First-principles data

According to GGA-PBE, ScInN2 (P-3m1) has an electron effective mass of 0.40 m_e.
At the LDA level, ordered Sc0.5Al0.5N (Cm) shows an electron effective mass of 0.55 m_e.
At the r²SCAN level, PbBeS2 (P3m1) shows an electron effective mass of 0.54 m_e.
According to vdW-DF2, ordered Sn0.75Si0.25O2 (R-3) ((0001)-plane biaxial strain: +0.8%) has an electron effective mass of 0.16 m_e.
According to r²SCAN, Mg2SnTiO6 (P4mm) has an electron effective mass of 0.59 m_e.
According to GLLB-SC, Ge4S2SeTe (Pm) (-1% biaxial strain in the (001) plane) (remark: doubtful) has an electron effective mass of 0.40 m_e.
According to rSCAN, ordered AlP0.75As0.25 (Amm2) (ε_[010] = +2.4%, uniaxial) (remark: doubtful) has an electron effective mass of 0.33 m_e.
At the LDA level, Sn2CO6 (C2) shows an electron effective mass of 0.35 m_e.
At the PW91 level, HfZrTi2O8 (C222) (+3% biaxial strain in the (001) plane) (remark: doubtful) shows an electron effective mass of 0.85 m_e.
At the GGA-PBEsol level, Cd2ZnSe3 (P3m1) shows an electron effective mass of 0.06 m_e.
At the GGA-PBE level, BaSrZr2O6 (P4/mmm) (at 4 GPa) shows an electron effective mass of 0.50 m_e.
At the GGA-PBEsol level, InAl2F9 (P4/mmm) shows an electron effective mass of 0.67 m_e.
At the LDA level, Mg2TiGeO6 (R3) ((0001)-plane biaxial strain: -2%) (remark: doubtful: the differences between the cells may be largely numerical noise or rounding) shows an electron effective mass of 1.50 m_e.
According to GGA-PBEsol, CaCH2O3Cl (C2/m) (remark: doubtful) has an electron effective mass of 3.60 m_e.
At the GGA-PBE level, Pb2ZrSnO6 (Amm2) (+1% biaxial strain in the (001) plane) shows an electron effective mass of 0.33 m_e.
At the GGA-PBEsol level, Ba3Ti2SnO9 (Pmm2) shows an electron effective mass of 1.42 m_e.
At the GGA-PBEsol level, ordered Hf0.5Zr0.5O2 (Pc) ((001)-plane biaxial strain: +1%) (remark: doubtful) shows an electron effective mass of 2.15 m_e.
At the GGA-PBE level, SiAs2O7 (P63/m) (lattice fixed to that of SiP2O7) shows an electron effective mass of 0.54 m_e.
At the GGA-PBEsol level, cubic Cs3Sb (ε_[110] = -2.4%, uniaxial) shows an electron effective mass of 0.20 m_e.
At the GGA-PBE level, 2H-CuGaO2 (P63/mmc) ((0001)-plane biaxial strain: +3%) shows an electron effective mass of 0.45 m_e.
At the GGA-PBEsol level, HfZr3O8 (R-3m) shows an electron effective mass of 0.80 m_e.
At the GGA-PBE level, rock salt BaO shows an electron effective mass of 0.49 m_e. Experiment gives BaO (phase not stated) an electron mass of 0.59 m_e (600 K, Hall mobility).
According to AM05, Mg2ZrSnO6 (P4/mmm) has an electron effective mass of 0.26 m_e.
At the GGA-PBE level, Cd3Ga2SnO8 (Cm) ((100)-plane biaxial strain: +2%) shows an electron effective mass of 0.13 m_e.